First-principles data

## Pb3Se2Te in P-3m1, (11-20) surface, 8.8 Å film
HSE06 results
computed band gap: 1.6 eV